Calculated properties

At the rVV10 level, Mg1 Se4 Y2 (R3̄m, #166) shows a formation enthalpy of -1.41 eV per atom.
At the AM05 level, Al1 As7 In6 (I4̄m2, #119) (remark: doubtful: it includes the strain energy of another functional's geometry) shows a formation enthalpy of -0.26 eV per atom.
According to revTPSS, N1 Ti6 (Cmmm, #65) has a formation enthalpy of -0.56 eV per atom.
At the PET-MAD-S 1.6 (machine-learned potential) level, Au2 Si2 Y1 (I4/mmm, #139) shows a formation enthalpy of -0.60 eV per atom.
At the r2SCAN+rVV10 level, Pt1 S2 Sn1 Te2 (P3m1, #156) (remark: doubtful: it relaxed to a cell whose proportions differ from the given one's by over 8%) shows a formation enthalpy of -0.46 eV per atom.
At the PET-OMat-S (machine-learned potential) level, Al2 As1 Sb1 (R3m, #160) shows a formation enthalpy of -0.28 eV per atom.
According to r²SCAN, Cd4 S3 Se2 Sn1 (Imm2, #44) has a formation enthalpy of -0.64 eV per atom.
According to LAK, Al1 Mn1 V1 (I4mm, #107) (remark: doubtful: it includes the strain energy of another functional's geometry) has a formation enthalpy of -0.04 eV per atom.
According to optB86b-vdW, Ga2 N3 Sc1 Zr6 (C2/m, #12) (remark: doubtful: it includes the strain energy of another functional's geometry) has a formation enthalpy of -1.12 eV per atom.
At the MACE-MPA-0 (machine-learned potential) level, Hg7 S2 Se2 Te3 (C2/m, #12) shows a formation enthalpy of -0.03 eV per atom.
At the r²SCAN level, B2 Ba1 Bi2 O7 (R32, #155) shows a formation enthalpy of -2.15 eV per atom.
At the HSE level, Ge4 W3 (I4/mmm, #139) shows a formation enthalpy of 0.07 eV per atom.
At the MS-PBEl level, Sc2Rh2Zn (Immm) (remark: doubtful: it includes the strain energy of another functional's geometry) shows a formation enthalpy of -0.78 eV per atom.
At the GGA-PBEsol level, Ba10 Ga1 In1 (I4/mmm, #139) shows a formation enthalpy of -0.12 eV per atom.
At the RPA@r2SCAN level, CoPdP (P4/nmm) shows a formation enthalpy of -0.51 eV per atom.
According to SevenNet-l3i5 (machine-learned potential), Co2 Ga1 Mg3 (P4/mmm, #123) has a formation enthalpy of 0.06 eV per atom.
According to MACE-MPA-0 (machine-learned potential), La3 N3 O4 Si2 (I4̄m2, #119) has a formation enthalpy of -2.33 eV per atom.
At the AM05 level, Al1 Co3 Ti2 (P4/mmm, #123) shows a formation enthalpy of -0.49 eV per atom.
According to TPSS, Ba1 Br2 I2 Sr1 (Imma, #74) (remark: doubtful: it includes the strain energy of another functional's geometry) has a formation enthalpy of -2.12 eV per atom.
At the GGA-PBEsol level, Br1 Cs2 I3 Sn1 (Immm, #71) shows a formation enthalpy of -1.36 eV per atom.
According to GGA-PBEsol, Ge2 S1 Se3 Sn2 (R3m, #160) (remark: doubtful: it relaxed to a cell whose proportions differ from the given one's by over 8%) has a formation enthalpy of -0.34 eV per atom.
At the HSE level, Br3 Cl1 I2 Rb2 Zr1 (Fmm2, #42) shows a formation enthalpy of -1.76 eV per atom.
At the HSE level, Co4 Hf1 Si4 Ta1 (Cmmm, #65) shows a formation enthalpy of -0.48 eV per atom.
According to rSCAN, I1 K2 Na1 O1 (P4/mmm, #123) (remark: doubtful: it includes the strain energy of another functional's geometry) has a formation enthalpy of -1.45 eV per atom.
At the GGA-PBEsol level, Ba2 Ca1 Sb2 (P3̄m1, #164) shows a formation enthalpy of -0.96 eV per atom.
According to WC, Ti4Ru3Cu (Pmmm) (remark: doubtful: it includes the strain energy of another functional's geometry) has a formation enthalpy of -0.56 eV per atom.
At the r²SCAN level, Ge3 Pt2 Si1 (Pn3̄m, #224) shows a formation enthalpy of -0.29 eV per atom.
At the r2SCAN+rVV10 level, Bi2 Ge2 S5 (P3̄m1, #164) shows a formation enthalpy of -0.36 eV per atom.
According to LAK, TaMoSi3C5 (R3m) (remark: doubtful: it includes the strain energy of another functional's geometry) has a formation enthalpy of 0.09 eV per atom.
According to optB86b-vdW, As1 Bi1 Te3 (Cm, #8) (remark: doubtful: it includes the strain energy of another functional's geometry) has a formation enthalpy of -0.08 eV per atom.
At the PET-OMat-S (machine-learned potential) level, Al5 Ir1 Ti2 (C222, #21) shows a formation enthalpy of -0.48 eV per atom.
At the GGA-PBEsol level, B3 N2 P1 (I4̄m2, #119) shows a formation enthalpy of -0.62 eV per atom.